Relaxed structures from a DFT study of interstitial Cr in MgZn3Se4 (P-43m)

They can include metastable forms and reference structures, such as a clean host or a free molecule. Learned potentials proposed many of the starting structures, and made any amorphous part.

A periodic cell (CrMg6Se24Zn18, charge +1, atomic moments summing to 3.9 μB), relaxed in r2SCAN with forces of up to 0.17 eV/Å left:
49
Lattice="-5.7376 -5.7376 5.7376 -5.7376 5.7376 5.7376 -5.7376 0 -11.4751" pbc="T T T"
Mg -5.831 0.069 -11.347
Zn -8.624 -0.131 -8.578
Cr -8.642 2.895 -8.512
Se -10.021 -1.523 -7.168
Se -7.146 1.373 -7.143
Se -10.109 4.316 -7.085
Mg -11.426 0.039 -5.77
Zn -8.582 -2.887 -5.706
Mg -5.666 -0.094 -5.641
Zn -8.601 2.825 -5.627
Se -12.892 -1.454 -4.293
Se -9.973 -4.29 -4.238
Se -7.208 -1.501 -4.224
Se -10.013 1.433 -4.219
Se -12.962 4.208 -4.246
Zn -11.378 -2.885 -2.837
Zn -14.368 0.047 -2.821
Zn -8.594 -0.031 -2.834
Zn -2.892 -0.039 -2.836
Zn -11.473 2.85 -2.833
Zn -5.746 2.836 -2.842
Se -7.218 -4.302 -1.437
Se -9.991 -1.483 -1.424
Se -4.276 -1.512 -1.447
Se -12.936 1.449 -1.437
Se -7.216 1.453 -1.447
Se -9.994 4.23 -1.449
Zn -8.609 -2.913 0.03
Mg -5.812 -0.09 -0.033
Mg -11.471 -0.024 0.031
Zn -8.622 2.824 0.03
Se -10.004 -4.289 1.512
Se -12.932 -1.492 1.497
Se -7.226 -1.506 1.505
Se -10.017 1.443 1.5
Se -4.323 1.39 1.453
Se -7.236 4.25 1.488
Zn -5.755 -2.894 2.889
Zn -14.332 -0.044 2.905
Zn -8.636 -0.041 2.88
Zn -11.489 2.82 2.904
Zn -5.841 2.859 2.908
Se -7.225 -4.29 4.285
Se -10.039 -1.479 4.29
Se -7.242 1.431 4.291
Zn -8.631 -2.882 5.682
Mg -11.498 -0.024 5.77
Zn -8.637 2.827 5.758
Se -10.031 1.443 7.236

A periodic cell (CrMg6Se24Zn18, charge +3, atomic moments summing to 2.6 μB), relaxed in r2SCAN with forces of up to 0.11 eV/Å left:
49
Lattice="-5.7376 -5.7376 5.7376 -5.7376 5.7376 5.7376 -5.7376 0 -11.4751" pbc="T T T"
Se -7.192 -1.446 -10.001
Zn -8.573 0 -8.612
Se -9.993 -1.425 -7.206
Se -7.23 1.474 -7.16
Zn -8.634 -2.853 -5.758
Mg -5.737 0.004 -5.751
Zn -8.67 2.89 -5.773
Se -10 -4.249 -4.264
Se -7.208 -1.471 -4.3
Se -10.031 1.497 -4.285
Zn -11.736 -3.1 -3.092
Zn -8.619 0.019 -3.051
Zn -2.804 -0.01 -2.885
Zn -11.504 2.863 -2.883
Zn -5.863 -2.752 -2.758
Se -7.217 -4.295 -1.489
Se -4.195 -1.511 -1.528
Se -13.004 1.505 -1.503
Se -10.047 4.261 -1.479
Se -9.956 -1.363 -1.387
Se -7.199 1.413 -1.436
Zn -8.609 -2.998 -0.02
Mg -11.735 -0.009 0.001
Mg -5.481 -0.012 -0.006
Cr -8.616 0.094 0.032
Zn -8.598 3.035 -0.017
Se -7.249 -1.376 1.387
Se -9.99 -4.299 1.471
Se -13.021 -1.518 1.526
Se -10.053 1.451 1.468
Se -4.208 1.504 1.496
Se -7.174 4.259 1.474
Zn -11.303 -2.714 2.703
Zn -14.408 -0.007 2.889
Zn -5.708 2.866 2.871
Zn -8.583 0.002 3.046
Zn -5.475 -3.081 3.073
Se -7.205 -4.243 4.251
Se -10.014 -1.475 4.304
Se -7.177 1.495 4.275
Mg -5.737 -5.735 5.734
Mg -5.735 0.009 5.734
Zn -8.575 -2.865 5.751
Mg -11.49 0.012 5.752
Zn -8.546 2.891 5.753
Se -7.212 -1.431 7.196
Se -9.976 1.471 7.155
Zn -8.629 -0.007 8.601
Se -10.02 -1.444 9.99

A periodic cell (CrMg6Se24Zn18, charge +1, atomic moments summing to 3.9 μB), relaxed in r2SCAN:
49
Lattice="-5.7376 -5.7376 5.7376 -5.7376 5.7376 5.7376 -5.7376 0 -11.4751" pbc="T T T"
Zn -8.567 -0.011 -8.643
Se -7.196 1.465 -7.232
Zn -8.582 -2.881 -5.757
Mg -11.334 0.001 -5.759
Mg -5.733 -0.016 -5.767
Zn -8.586 2.869 -5.764
Se -9.985 -4.286 -4.313
Se -12.862 -1.505 -4.269
Se -7.199 -1.475 -4.295
Se -9.964 1.489 -4.273
Zn -5.824 2.778 -2.981
Zn -8.591 -0.021 -2.895
Zn -2.889 -0.012 -2.889
Zn -11.458 2.867 -2.891
Zn -11.367 -2.955 -2.821
Zn -14.317 0 -2.842
Se -7.235 -4.253 -1.513
Se -9.991 -1.462 -1.483
Se -4.275 -1.475 -1.493
Se -12.922 1.475 -1.496
Se -7.212 1.454 -1.484
Se -9.999 4.266 -1.496
Zn -8.615 -2.875 -0.024
Mg -11.468 -0.001 -0.027
Mg -5.733 -0.002 -0.023
Zn -8.621 2.857 -0.036
Se -10.001 -4.281 1.437
Se -12.944 -1.459 1.433
Se -7.216 -1.467 1.44
Se -10.017 1.476 1.444
Se -4.249 1.454 1.443
Se -7.237 4.247 1.459
Zn -14.347 -0.015 2.842
Zn -8.62 0.004 2.788
Zn -11.481 2.865 2.844
Zn -5.651 2.94 2.769
Zn -5.816 -2.796 2.921
Se -7.21 -4.29 4.241
Se -10.071 -1.506 4.216
Se -4.224 -1.488 4.222
Se -7.135 1.486 4.213
Zn -8.597 -2.927 5.704
Mg -11.599 0.002 5.71
Cr -8.601 -0.017 5.712
Zn -8.594 2.918 5.708
Se -10.059 1.497 7.208
Se -7.182 4.26 7.176
Se -9.985 -1.467 9.982
Mg -11.465 -0.005 11.446

A periodic cell (CrMg6Se24Zn18, charge +1, atomic moments summing to 3.9 μB), relaxed in r2SCAN with forces of up to 0.21 eV/Å left:
49
Lattice="-5.7376 -5.7376 5.7376 -5.7376 5.7376 5.7376 -5.7376 0 -11.4751" pbc="T T T"
Zn -8.577 -0.043 -8.625
Se -9.963 -1.526 -7.224
Se -7.201 1.423 -7.189
Zn -8.552 2.898 -5.803
Mg -5.732 -0.04 -5.711
Mg -11.473 5.714 -5.717
Zn -8.664 -2.849 -5.635
Se -9.984 1.446 -4.299
Se -12.932 4.225 -4.272
Se -9.999 -4.319 -4.231
Se -7.193 -1.502 -4.231
Se -4.272 1.415 -4.228
Cr -11.472 -0.122 -2.875
Zn -2.86 -0.075 -2.856
Zn -11.476 2.879 -2.853
Zn -11.445 -2.938 -2.81
Zn -8.543 -0.032 -2.834
Zn -5.742 2.82 -2.844
Se -7.194 -4.309 -1.46
Se -4.258 -1.497 -1.434
Se -12.962 1.446 -1.408
Se -7.204 1.44 -1.434
Se -10.013 4.222 -1.439
Se -9.961 -1.527 -1.349
Mg -5.736 -0.042 0.023
Zn -8.606 2.836 0.025
Zn -8.503 -3.007 0.123
Mg -11.484 -0.022 0.155
Se -12.975 -1.527 1.517
Se -7.185 -1.503 1.511
Se -4.268 1.427 1.49
Se -9.992 1.464 1.518
Se -7.202 4.236 1.466
Zn -5.709 -2.924 2.869
Zn -14.357 -0.049 2.917
Zn -8.605 -0.035 2.881
Zn -11.454 2.854 2.917
Zn -5.737 2.853 2.856
Se -7.204 1.455 4.247
Se -7.186 -4.323 4.253
Se -10.01 -1.504 4.261
Se -4.279 4.247 4.272
Zn -8.687 -3.01 5.643
Mg -5.74 -0.05 5.621
Mg -11.468 -0.046 5.743
Zn -8.589 2.83 5.733
Se -7.251 -1.548 7.142
Se -9.995 1.436 7.188
Zn -8.664 -0.038 8.591

A periodic cell (CrMg6Se24Zn18, charge +3, atomic moments summing to 2.6 μB), relaxed in r2SCAN:
49
Lattice="-5.7376 -5.7376 5.7376 -5.7376 5.7376 5.7376 -5.7376 0 -11.4751" pbc="T T T"
Se -7.217 1.434 -7.224
Zn -8.602 -2.71 -5.745
Mg -5.74 0.003 -5.734
Zn -8.601 2.736 -5.749
Se -10.043 -4.303 -4.279
Se -7.163 -1.484 -4.272
Se -9.986 1.434 -4.264
Zn -11.321 2.994 -3.013
Zn -8.532 -0.016 -2.897
Zn -2.896 -0.017 -2.867
Zn -11.609 -2.751 -2.75
Zn -5.481 2.656 -2.68
Se -7.173 -4.247 -1.463
Se -9.928 -1.518 -1.536
Se -4.281 -1.455 -1.474
Se -7.203 1.49 -1.49
Se -15.697 -1.367 -1.381
Se -12.924 1.416 -1.446
Se -10.004 4.26 -1.448
Zn -8.55 -2.858 0.014
Mg -11.205 -0.013 -0.013
Mg -5.739 0 -0.003
Mg -0.267 -0.017 0.007
Cr -14.346 0.092 0.011
Zn -8.571 2.876 0.008
Se -9.975 -4.277 1.417
Se -12.978 -1.375 1.375
Se -7.197 -1.453 1.47
Se -1.548 -1.526 1.535
Se -9.941 1.502 1.494
Se -4.266 1.485 1.481
Se -7.212 4.305 1.462
Zn -5.989 2.653 2.662
Zn -5.773 -2.873 2.858
Zn -8.579 -0.013 2.864
Zn -2.939 -0.018 2.895
Zn -11.441 2.863 2.873
Zn -14.308 0.001 3.034
Se -7.269 -4.238 4.239
Se -4.313 -1.483 4.269
Se -9.999 -1.433 4.271
Se -7.231 1.465 4.313
Zn -8.639 -2.861 5.723
Mg -11.475 0.004 5.734
Mg -5.738 0.003 5.73
Zn -8.663 2.873 5.713
Se -7.212 -1.475 7.18
Se -10.041 1.492 7.195
Zn -8.634 0.01 8.432

A periodic cell (CrMg12Se48Zn36, charge +2, atomic moments summing to 3.4 μB), relaxed in r2SCAN:
97
Lattice="5.7376 11.4751 5.7376 5.7376 5.7376 -11.4751 -5.7376 11.4751 -5.7376" pbc="T T T"
Se 1.382 18.676 -15.742
Zn 2.604 17.087 -14.219
Se 4.232 12.998 -12.963
Se 1.348 15.65 -12.847
Mg 5.687 11.535 -11.48
Zn 2.831 20.109 -11.487
Zn 2.85 14.309 -11.408
Mg -0.055 17.196 -11.395
Mg 5.725 22.987 -11.435
Se 4.267 10.008 -10.043
Se 1.419 12.93 -9.959
Se 4.266 15.743 -10.014
Se 1.484 18.669 -10.021
Se 7.171 18.671 -10.023
Se 4.258 21.463 -10.025
Se 7.218 24.462 -9.992
Se -1.506 15.71 -9.935
Zn 5.652 8.626 -8.573
Zn 2.901 11.482 -8.644
Zn 8.562 11.455 -8.577
Zn 5.744 14.329 -8.624
Zn 2.891 17.226 -8.605
Zn 8.574 17.198 -8.618
Zn 0.014 20.064 -8.604
Zn 5.721 20.071 -8.604
Zn 2.845 22.923 -8.609
Zn 8.581 22.949 -8.596
Zn 5.651 25.766 -8.615
Zn 0.007 14.366 -8.542
Se 1.571 9.892 -7.315
Se 4.269 7.155 -7.194
Se 7.167 9.991 -7.215
Se 4.271 12.937 -7.219
Se 7.195 15.72 -7.222
Se 1.491 15.752 -7.196
Se 4.263 18.685 -7.19
Se 9.959 18.68 -7.219
Se 1.456 21.463 -7.2
Se 7.178 21.491 -7.207
Se 4.226 24.386 -7.19
Se -1.476 12.929 -7.015
Mg 0.235 11.329 -5.869
Zn -3.13 14.454 -5.854
Zn 8.581 14.319 -5.75
Zn 2.917 14.37 -5.757
Mg 5.734 17.19 -5.753
Mg 11.382 17.184 -5.759
Zn 2.902 8.557 -5.727
Mg 5.721 11.476 -5.727
Mg 0.002 17.178 -5.739
Zn 2.845 20.073 -5.729
Zn 8.57 20.083 -5.746
Mg 5.707 22.937 -5.722
Se 1.432 7.242 -4.265
Se 4.273 9.981 -4.266
Se -1.478 10.185 -4.266
Cr -1.504 12.946 -4.258
Se 1.494 12.921 -4.28
Se 7.195 12.929 -4.268
Se -1.487 15.616 -4.263
Se 4.272 15.743 -4.252
Se 9.965 15.717 -4.266
Se 1.444 18.659 -4.266
Se 7.199 18.654 -4.285
Se 4.236 21.486 -4.239
Zn 2.862 5.792 -2.878
Zn 5.746 14.333 -2.864
Zn 8.576 17.191 -2.859
Zn 2.911 17.263 -2.881
Zn 5.709 20.036 -2.923
Zn -0.024 20.059 -2.88
Zn 0.009 8.653 -2.835
Zn 2.924 11.446 -2.834
Zn 0.248 14.446 -2.774
Zn 2.832 22.917 -2.821
Se -1.485 12.944 -1.59
Se 1.357 4.347 -1.548
Se 4.282 7.185 -1.456
Se 1.493 10.006 -1.453
Se 4.282 12.938 -1.451
Se -1.483 18.648 -1.484
Se 1.416 21.479 -1.457
Se 7.192 15.735 -1.444
Se 1.554 15.823 -1.386
Se 4.268 18.722 -1.437
Zn 2.895 8.592 0.012
Mg -0.005 11.454 -0.022
Mg 5.754 11.464 0.02
Zn 2.9 14.309 0.047
Zn 8.586 14.333 0.016
Mg 5.723 17.213 0.008
Zn 2.83 20.122 -0.018
Se 1.483 7.181 1.456
Se 4.265 10.003 1.472
Se 7.219 12.933 1.513
Se 4.251 15.756 1.479
Zn 5.673 14.305 2.836

A periodic cell (CrMg12Se48Zn36, atomic moments summing to 3.3 μB), relaxed in r2SCAN:
97
Lattice="5.7376 11.4751 5.7376 5.7376 5.7376 -11.4751 -5.7376 11.4751 -5.7376" pbc="T T T"
Zn 2.822 16.998 -14.28
Se 4.276 12.945 -12.933
Se 1.399 15.574 -12.882
Se 4.273 24.443 -12.932
Zn 2.865 8.64 -11.479
Mg -0.014 11.495 -11.471
Mg 5.734 11.483 -11.471
Mg 0.052 17.227 -11.534
Mg 5.734 22.957 -11.474
Zn 2.859 14.281 -11.436
Mg 5.798 17.168 -11.411
Zn 2.906 20.192 -11.328
Se 4.173 10.122 -10.006
Se 1.418 12.954 -9.966
Se 7.196 12.97 -10.015
Se 4.249 15.741 -10.005
Se -1.444 15.806 -10.021
Se 1.468 18.709 -10.014
Se 7.218 18.72 -9.989
Se 4.271 21.604 -9.902
Zn 5.589 8.687 -8.653
Zn 0.03 8.66 -8.609
Zn -2.875 11.492 -8.61
Zn 2.815 11.544 -8.557
Zn 8.601 11.549 -8.598
Zn -0.028 14.384 -8.606
Zn 5.736 14.369 -8.597
Zn 2.861 17.233 -8.61
Zn 5.742 20.121 -8.592
Zn 5.695 25.749 -8.602
Zn 2.817 23.011 -8.537
Se 4.267 7.226 -7.22
Se 7.213 10.008 -7.223
Se 1.449 10.063 -7.171
Se -1.48 12.969 -7.201
Se 4.279 12.97 -7.188
Se 1.46 15.765 -7.205
Se 7.213 15.767 -7.212
Se 4.263 18.704 -7.217
Se 9.992 18.713 -7.214
Se 1.432 21.494 -7.194
Se 7.208 21.523 -7.201
Se 4.218 24.438 -7.154
Zn -2.905 14.444 -5.879
Zn 2.87 8.641 -5.763
Mg 5.748 17.245 -5.751
Zn 2.861 2.925 -5.704
Mg 0.003 5.765 -5.746
Mg -0.064 11.489 -5.674
Mg 5.731 11.493 -5.725
Zn 2.873 14.375 -5.734
Zn 8.597 14.364 -5.729
Mg 0.006 17.23 -5.738
Zn 2.859 20.107 -5.749
Se -4.562 13.224 -4.572
Se 1.497 7.231 -4.311
Se -1.453 9.896 -4.289
Se 4.267 10.022 -4.27
Se 1.47 12.971 -4.267
Se 7.189 12.969 -4.265
Se 10.004 15.738 -4.251
Se 4.28 15.772 -4.288
Se 1.465 18.704 -4.281
Se 7.214 18.714 -4.273
Se 4.262 21.499 -4.27
Se -1.483 15.753 -4.246
Zn 0 2.902 -2.861
Zn -2.869 5.767 -2.87
Zn 2.9 5.81 -2.921
Zn 0.015 8.569 -2.886
Zn 5.728 8.614 -2.866
Zn 2.87 11.498 -2.864
Cr -2.845 13.682 -2.879
Zn 5.726 14.379 -2.865
Zn 8.597 17.228 -2.879
Zn 2.928 17.283 -2.903
Zn -0.001 20.098 -2.878
Zn 0.164 14.45 -2.825
Se 1.464 4.387 -1.555
Se 4.274 7.222 -1.455
Se 1.465 10.005 -1.489
Se 4.262 12.973 -1.467
Se 7.205 15.769 -1.47
Se 1.574 15.867 -1.454
Se 4.314 18.711 -1.503
Se 1.484 21.474 -1.476
Se -1.153 13.254 -1.16
Zn 2.87 8.63 -0.006
Mg 5.723 11.504 0.015
Zn 2.883 14.382 0.016
Zn 2.884 20.043 -0.02
Se 4.257 10.027 1.476
Se 7.201 12.974 1.481
Se 4.28 15.782 1.474
Se 1.461 18.681 1.458
Zn 2.867 11.518 2.868
Mg 5.676 11.42 5.673

A periodic cell (CrMg12Se48Zn36, charge +1, atomic moments summing to 3.9 μB), relaxed in r2SCAN:
97
Lattice="5.7376 11.4751 5.7376 5.7376 5.7376 -11.4751 -5.7376 11.4751 -5.7376" pbc="T T T"
Se 1.406 18.652 -15.784
Zn 2.852 11.477 -14.332
Zn 2.847 17.121 -14.336
Cr 2.846 20.126 -14.291
Se 4.252 12.957 -12.937
Se 1.44 15.743 -12.923
Se 4.326 18.629 -12.883
Se 4.274 24.439 -12.923
Mg -0.013 11.485 -11.464
Mg 5.72 11.495 -11.469
Zn 2.857 14.341 -11.463
Mg -0.02 17.217 -11.456
Mg 5.737 22.964 -11.458
Mg 5.809 17.153 -11.387
Zn 2.863 20.087 -11.37
Se 4.248 10.035 -10.01
Se 1.456 12.953 -9.998
Se 7.189 12.968 -10.007
Se 4.257 15.74 -9.991
Se -1.49 15.751 -9.995
Se 1.45 18.678 -9.985
Se 7.212 18.707 -9.987
Se 4.272 21.501 -9.985
Se 7.198 24.434 -9.991
Zn -0.002 8.632 -8.585
Zn 5.628 8.635 -8.583
Zn 2.843 11.487 -8.591
Zn 8.592 11.579 -8.591
Zn -0.008 14.361 -8.614
Zn 5.735 14.363 -8.581
Zn 2.884 17.229 -8.592
Zn 8.599 17.219 -8.595
Zn 5.742 20.094 -8.581
Zn 2.856 22.963 -8.583
Zn 5.716 25.815 -8.6
Se 4.251 7.207 -7.181
Se 1.46 10.027 -7.187
Se -1.467 12.944 -7.211
Se 4.248 12.967 -7.203
Se 1.47 15.755 -7.214
Se 7.205 15.76 -7.193
Se 4.271 18.696 -7.194
Se 9.99 18.7 -7.199
Se 1.465 21.486 -7.192
Se 7.199 21.496 -7.189
Se 4.258 24.426 -7.193
Se 7.119 10.097 -7.117
Zn -2.873 14.359 -5.829
Mg 11.4 17.159 -5.791
Mg 0.071 17.297 -5.794
Mg -0.009 5.749 -5.725
Zn 2.844 8.623 -5.726
Mg -0.005 11.493 -5.722
Zn 2.882 14.392 -5.729
Zn 8.594 14.361 -5.724
Mg 5.737 17.229 -5.721
Zn 2.881 20.101 -5.725
Zn 8.585 20.084 -5.73
Mg 5.644 11.578 -5.631
Se 1.457 7.22 -4.261
Se -1.472 10.007 -4.273
Se 1.492 12.949 -4.274
Se -1.416 15.806 -4.317
Se 1.481 18.704 -4.253
Se 7.194 18.7 -4.256
Se 4.267 21.497 -4.25
Se 4.245 10.009 -4.243
Se 7.209 12.974 -4.237
Se 4.273 15.764 -4.245
Se 9.986 15.754 -4.247
Zn 2.854 5.749 -2.872
Zn -0.009 8.603 -2.859
Zn 0.102 14.356 -2.865
Zn 2.884 17.24 -2.854
Zn 8.578 17.228 -2.861
Zn -0.004 20.094 -2.874
Zn 2.851 22.956 -2.875
Zn 5.731 8.624 -2.849
Zn 2.875 11.488 -2.831
Zn 5.737 14.373 -2.832
Se 1.444 4.289 -1.469
Se 4.257 7.217 -1.47
Se 1.468 10.002 -1.464
Se 4.273 18.702 -1.453
Se 1.464 21.485 -1.468
Se 4.269 12.962 -1.449
Se 1.478 15.771 -1.449
Se 7.206 15.765 -1.445
Zn 2.878 8.62 0.007
Mg 5.733 11.48 0.012
Zn 8.59 14.345 0.009
Zn 2.88 14.363 0.019
Zn 2.853 20.078 -0.001
Se 4.26 10.015 1.481
Se 7.193 12.956 1.479
Se 4.262 15.764 1.484
Zn 5.721 14.348 2.865

A periodic cell (CrMg12Se48Zn36, charge +3, atomic moments summing to 2.7 μB), relaxed in r2SCAN:
97
Lattice="5.7376 11.4751 5.7376 5.7376 5.7376 -11.4751 -5.7376 11.4751 -5.7376" pbc="T T T"
Se 1.435 18.65 -15.704
Se 1.588 15.609 -13.083
Se 4.232 18.685 -12.934
Se 4.261 24.435 -12.912
Mg 0.196 17.003 -11.67
Zn 2.918 14.293 -11.488
Zn 2.84 20.118 -11.512
Mg 5.699 22.902 -11.48
Mg 5.682 11.465 -11.387
Mg 5.704 17.249 -11.435
Se 1.437 12.983 -10.029
Se 7.201 12.954 -10.007
Se 4.232 15.746 -10.005
Se -1.478 15.936 -9.996
Se 1.271 18.671 -10.002
Se 7.206 18.693 -10
Se 4.214 21.45 -9.985
Se 4.22 9.963 -9.947
Zn 5.718 25.766 -8.68
Zn 5.765 8.636 -8.58
Zn 2.87 11.546 -8.63
Zn 0.029 14.362 -8.563
Zn 5.728 14.361 -8.592
Zn 2.849 17.159 -8.555
Zn 8.575 17.203 -8.604
Zn 5.728 20.07 -8.604
Zn 8.571 22.933 -8.611
Zn 2.899 23.015 -8.618
Zn 0.185 20.277 -8.427
Se 1.347 10.104 -7.314
Se 7.199 10.035 -7.21
Se 4.259 12.941 -7.186
Se -1.51 12.996 -7.236
Se 1.461 15.732 -7.166
Se 7.187 15.747 -7.201
Se 4.228 18.68 -7.222
Se 9.973 18.657 -7.201
Se 7.187 21.473 -7.201
Se 4.279 24.463 -7.178
Se 1.562 21.589 -7.089
Se 4.262 7.188 -7.018
Zn 2.67 8.773 -5.941
Mg -0.056 11.538 -5.745
Mg 5.737 11.467 -5.739
Zn -2.867 14.31 -5.659
Zn 2.889 14.342 -5.694
Zn 8.571 14.351 -5.734
Mg -0.001 17.202 -5.729
Mg 5.724 17.22 -5.74
Mg 11.453 17.201 -5.741
Zn 2.895 20.04 -5.674
Zn 8.584 20.07 -5.747
Mg 5.728 22.943 -5.741
Se 1.585 7.209 -4.255
Cr 4.257 7.2 -4.262
Se 4.236 9.874 -4.255
Se -1.443 9.973 -4.31
Se 1.459 12.932 -4.268
Se 7.177 12.938 -4.258
Se -1.487 15.761 -4.258
Se 4.261 15.761 -4.26
Se 9.986 15.753 -4.251
Se 1.439 18.681 -4.259
Se 4.256 21.493 -4.266
Se 7.211 18.678 -4.245
Zn -2.814 11.468 -2.917
Zn 5.699 14.339 -2.883
Zn -0.012 14.352 -2.86
Zn 2.844 17.2 -2.861
Zn 8.548 17.162 -2.868
Zn 5.667 20.037 -2.91
Zn 2.847 22.937 -2.861
Zn -0.028 8.652 -2.812
Zn 2.792 11.497 -2.811
Zn -0.017 20.078 -2.847
Zn 2.671 5.555 -2.656
Se 4.245 7.226 -1.585
Se -1.439 7.152 -1.49
Se 4.26 12.924 -1.48
Se 1.454 15.73 -1.47
Se 7.167 15.738 -1.468
Se 4.258 18.67 -1.46
Se 1.459 21.483 -1.464
Se 1.431 10.024 -1.439
Se 1.343 4.161 -1.348
Zn 2.809 8.674 0.044
Zn 2.856 14.343 -0.012
Zn 8.56 14.368 -0.034
Mg 5.719 17.196 -0.008
Zn 2.84 20.059 -0.01
Mg 5.719 11.537 0.06
Se 1.452 18.636 1.436
Se 4.271 10.004 1.47
Se 7.233 12.997 1.494
Se 4.259 15.748 1.467
Zn 2.887 5.788 2.884
Zn 5.655 14.3 2.852

A periodic cell (CrMg6Se24Zn18, charge +2, atomic moments summing to 3.3 μB), relaxed in r2SCAN with forces of up to 0.15 eV/Å left:
49
Lattice="-5.7376 -5.7376 5.7376 -5.7376 5.7376 5.7376 -5.7376 0 -11.4751" pbc="T T T"
Mg -5.825 0.029 -11.357
Zn -8.608 -0.147 -8.581
Cr -8.623 2.864 -8.554
Se -10.011 -1.523 -7.174
Se -7.164 1.452 -7.138
Se -10.078 4.226 -7.119
Mg -11.419 0.015 -5.772
Zn -8.579 -2.882 -5.702
Mg -5.648 -0.085 -5.621
Zn -8.595 2.83 -5.514
Se -9.964 -4.317 -4.259
Se -12.921 -1.532 -4.265
Se -7.211 -1.489 -4.236
Se -10.041 1.415 -4.2
Se -12.961 4.2 -4.243
Zn -2.91 -0.045 -2.85
Zn -11.268 -2.892 -2.825
Zn -8.575 -0.026 -2.833
Zn -14.359 0.094 -2.833
Zn -11.482 2.847 -2.813
Zn -5.749 2.829 -2.838
Se -10.011 4.242 -1.452
Se -7.214 -4.279 -1.438
Se -9.968 -1.463 -1.409
Se -4.276 -1.499 -1.437
Se -12.938 1.445 -1.424
Se -7.226 1.468 -1.447
Mg -5.834 -0.085 -0.053
Zn -8.588 -2.898 0.04
Mg -11.464 -0.016 0.045
Zn -8.643 2.824 0.024
Se -9.997 -4.267 1.512
Se -12.925 -1.468 1.526
Se -7.214 -1.488 1.517
Se -4.323 1.447 1.46
Se -10.02 1.455 1.507
Se -7.254 4.257 1.469
Zn -5.753 -2.887 2.882
Zn -14.327 -0.029 2.934
Zn -8.647 -0.038 2.869
Zn -11.486 2.839 2.902
Zn -5.95 2.832 2.891
Se -7.198 -4.327 4.26
Se -10.05 -1.471 4.279
Se -7.261 1.402 4.322
Zn -8.631 -2.905 5.573
Mg -11.509 -0.016 5.76
Zn -8.648 2.832 5.759
Se -10.037 1.445 7.231

A periodic cell (CrMg6Se24Zn18, charge +2, atomic moments summing to 3.3 μB), relaxed in r2SCAN:
49
Lattice="-5.7376 -5.7376 5.7376 -5.7376 5.7376 5.7376 -5.7376 0 -11.4751" pbc="T T T"
Se -7.263 1.493 -7.246
Zn -8.647 -2.869 -5.774
Zn -8.634 2.865 -5.756
Mg -5.962 -0.004 -5.735
Se -10.039 -4.243 -4.292
Se -4.331 1.437 -4.263
Se -10.017 1.489 -4.268
Se -7.282 -1.507 -4.221
Zn -11.601 2.804 -2.983
Zn -11.507 -2.868 -2.882
Zn -14.311 0.009 -2.874
Zn -8.668 0.007 -2.855
Zn -5.835 2.952 -2.785
Zn -2.861 0.024 -2.727
Se -10.039 -1.48 -1.474
Se -15.722 -1.427 -1.467
Se -12.944 1.487 -1.456
Se -7.227 1.462 -1.477
Se -10.067 4.31 -1.482
Se -4.276 -1.468 -1.444
Cr -8.594 -5.724 -0.008
Zn -8.611 -2.781 -0.012
Mg -11.484 0.007 -0.015
Mg -5.756 0.011 0.007
Zn -8.606 2.817 -0.015
Se -12.953 -1.478 1.441
Se -1.485 -1.432 1.444
Se -4.259 1.482 1.425
Se -7.192 -1.485 1.46
Se -9.994 1.462 1.454
Se -7.181 4.324 1.467
Zn -14.368 0.013 2.715
Zn -11.35 2.985 2.746
Zn -8.564 -0.001 2.837
Zn -2.898 -0.006 2.849
Zn -5.71 -2.862 2.861
Zn -5.573 2.775 2.978
Se -9.948 -1.497 4.216
Se -7.204 1.495 4.234
Se -7.179 -4.237 4.266
Se -4.279 -1.45 4.259
Se -12.913 1.432 4.253
Mg -5.743 -5.729 5.724
Zn -8.564 -2.855 5.743
Mg -11.261 0.004 5.727
Mg -5.743 0.016 5.725
Zn -8.574 2.875 5.734
Se -7.2 -1.447 7.199
Se -9.951 1.504 7.222

A periodic cell (CrMg6Se24Zn18, atomic moments summing to 3.3 μB), relaxed in r2SCAN with forces of up to 0.15 eV/Å left:
49
Lattice="-5.7376 -5.7376 5.7376 -5.7376 5.7376 5.7376 -5.7376 0 -11.4751" pbc="T T T"
Mg -5.74 0.013 -11.431
Se -7.219 -1.419 -9.942
Zn -8.605 0.016 -8.529
Se -10.028 4.266 -7.159
Se -10.02 -1.423 -7.137
Se -7.199 1.481 -7.141
Zn -8.609 -2.818 -5.699
Mg -11.489 0.027 -5.657
Mg -5.728 0.003 -5.684
Zn -8.626 2.865 -5.702
Se -10.015 -4.216 -4.255
Se -12.935 -1.462 -4.194
Se -7.25 -1.402 -4.209
Se -10.027 1.504 -4.202
Zn -2.817 0.025 -2.864
Zn -11.487 -2.872 -2.815
Zn -5.794 -2.777 -2.771
Zn -8.634 0.044 -2.83
Zn -11.504 2.899 -2.82
Se -4.184 -1.463 -1.491
Se -13.035 1.508 -1.491
Se -10.018 4.368 -1.522
Se -9.999 -1.44 -1.385
Se -7.198 1.478 -1.4
Zn -8.561 -2.96 -0.012
Mg -11.627 0.03 -0.025
Mg -5.574 0.011 -0.015
Zn -8.624 3.025 -0.038
Cr -8.595 0.084 0.602
Se -10.305 1.786 1.213
Se -6.94 -1.682 1.267
Se -9.986 -4.259 1.502
Se -12.939 -1.502 1.498
Se -7.192 4.275 1.499
Se -4.266 1.479 1.567
Zn -14.342 0.021 2.803
Zn -11.407 -2.829 2.907
Zn -5.788 2.846 2.944
Zn -5.68 -2.896 2.976
Zn -8.653 -0.012 3.02
Se -12.934 1.419 4.23
Se -7.204 -4.25 4.323
Se -10.017 -1.528 4.425
Se -7.214 1.503 4.403
Mg -11.479 0.017 5.782
Zn -8.602 2.901 5.828
Zn -8.588 -2.892 5.851
Se -10.007 1.468 7.247
Zn -8.653 -0.016 8.63
